First-principles data

r²SCAN on HSE06 geometries predicts that the Cl_O-Si_Al complex in α-aluminum oxide in R-3c, #167 (charge +1, spin 1/2, about C1 symmetry, nucleus: O with 1 Si at 1.72 Å and 3 Al at 1.89 to 2.15 Å, 1.72 Å from the atom with the most spin) (remark: this charge is never the stable one; in a test radical the isotropic part was over 25% off the all-electron value) has an isotropic ¹⁷O HFCC of -67.1 MHz and a ¹⁷O anisotropic HFCC A_aniso (A∥ = A_iso + 2A_aniso) of -6.81 MHz.
PBEsol on HSE06 geometries gives S_O in ordered Hf0.5Zr0.5O2 in Pc, #7 (polar orthorhombic phase, Hf and Zr in alternate (001) planes, charge -1, spin 1/2, on the O site with 1 Hf and 2 Zr at a mean 2.11 Å, about C1 symmetry, nucleus: O with 2 Zr at 2.01 to 2.28 Å and 1 Hf at 2.07 Å, 2.28 Å from the atom with the most spin) an isotropic ¹⁷O HFCC of -3.67 MHz, a ¹⁷O anisotropic HFCC A_aniso (A∥ = A_iso + 2A_aniso) of -1.61 MHz, an electric quadrupole interaction constant eQV_zz/h of O-17 of 1.91 MHz and a net spin within the atom's Voronoi cell of 0.043 electrons.
DD-PBE0 on HSE06 geometries gives the La_Hf-La_Hf complex in monoclinic hafnia in P21/c, #14 (charge -1, spin 1/2, about C1 symmetry, nucleus: O with 3 Hf at 2.06 to 2.13 Å, 2.51 Å from the atom with the most spin) (remark: this charge is never the stable one) an isotropic ¹⁷O HFCC of -17.6 MHz, a ¹⁷O anisotropic HFCC A_aniso (A∥ = A_iso + 2A_aniso) of -14.2 MHz and a net spin within the atom's Voronoi cell of 0.082 electrons.
r²SCAN on HSE06 geometries predicts that In on Sn's site next to N on O's site in rutile SnO2 in P42/mnm (charge +3, spin 1/2, about C1 symmetry, nucleus: O with 1 N at 1.36 Å and 2 Sn at 2.24 Å, 1.36 Å from the atom with the most spin) (remark: in a test radical the isotropic part was over 25% off the all-electron value) has an isotropic ¹⁷O HFCC of -15.6 MHz and a ¹⁷O anisotropic HFCC A_aniso (A∥ = A_iso + 2A_aniso) of -16.1 MHz.
DD-PBE0 on HSE06 geometries predicts that Au_Ge in tetragonal germania (charge -1, spin 1, about D2h symmetry, nucleus: O with 2 Ge at 1.82 to 1.84 Å and 1 Au at 2.08 Å, 2.08 Å from the atom with the most spin, mean of 4 alike) has an isotropic ¹⁷O HFCC of -50.0 MHz, a ¹⁷O anisotropic HFCC A_aniso (A∥ = A_iso + 2A_aniso) of -13.4 MHz, an electric quadrupole interaction constant eQV_zz/h of O-17 of 8.29 MHz and a net spin within the atom's Voronoi cell of 0.150 electrons.
PBEsol on HSE06 geometries gives Ag_Zr in monoclinic zirconium dioxide (charge -2, spin 1/2, about C1 symmetry, nucleus: O with 3 Zr at 2.15 to 2.23 Å and 1 Ag at 2.21 Å, 2.21 Å from the atom with the most spin) an isotropic ¹⁷O HFCC of -44.2 MHz, a ¹⁷O anisotropic HFCC A_aniso (A∥ = A_iso + 2A_aniso) of -20.3 MHz, an electric quadrupole interaction constant eQV_zz/h of O-17 of -2.22 MHz and a net spin within the atom's Voronoi cell of 0.129 electrons.
r²SCAN on HSE06 geometries gives the Cu_Zn-Si_Zn complex in wurtzite zinc(II) oxide in P63mc, #186 (charge +2, spin 1/2, about C1 symmetry, nucleus: O with 1 Cu at 1.88 Å and 3 Zn at 1.98 to 2.00 Å, 1.88 Å from the atom with the most spin) (remark: in a test radical the isotropic part was over 25% off the all-electron value) an isotropic ¹⁷O HFCC of -17.7 MHz and a ¹⁷O anisotropic HFCC A_aniso (A∥ = A_iso + 2A_aniso) of -14.5 MHz.
DD-PBE0 on HSE06 geometries gives Rh on Ti's site in rutile TiO2 in P42/mnm (charge +1, spin 1, about Cs symmetry, nucleus: O with 1 Rh at 1.96 Å and 2 Ti at 1.96 to 2.00 Å, 1.96 Å from the atom with the most spin, mean of 4 alike) an isotropic ¹⁷O HFCC of -3.62 MHz, a ¹⁷O anisotropic HFCC A_aniso (A∥ = A_iso + 2A_aniso) of -8.12 MHz, an electric quadrupole interaction constant eQV_zz/h of O-17 of -5.04 MHz and a net spin within the atom's Voronoi cell of 0.089 electrons.